At the r²SCAN+rVV10 level, the ligand transfer O* + Hacnac → O-H* + acnac* (acnac = 4-iminopent-2-en-2-olate), which hands acnac to a top Ti atom (originally bonded to 5 O) on bare rutile TiO2(110) (1.15 nm² cell) (remark: sensitive to the slab's thickness) shows an interatomic O-Ti distance in the activated complex (bond made by the reaction) of 1.98 Å, an interatomic H-O distance in the activated complex (bond made by the reaction) of 1.21 Å, a r(H-N) at the TS, bond broken of 1.29 Å and a lower bound on the imaginary frequency of the first-order saddle point of 1009 cm⁻¹.